Task: estimate the r2SCAN meta-GGA result for CoNi2B3 [Amm2, #38] ((001) in-plane biaxial strain of +1%).
Answer: average DOS within approximately ±0.4 eV of the Fermi level 0.379 states/eV per atom

Task: estimate the GGA-PBE result for ordered Hf0.5Zr0.5O2 [I-4m2, #119].
Answer: average volume per atom 14.4 Å^3/atom